Computed values

γ-HMnO2 in P21/c by r2SCAN -> minimum first-shell coordination distance d_min of O 1.016 angstrom, maximum distance from O to its first-shell neighbors 1.569 angstrom